ordered In0.5Al0.5Te (R-3m), +1.2% uniaxial strain along [11-20] by DFT (PBEsol) -> atomic volume 28.0 Å³ per atom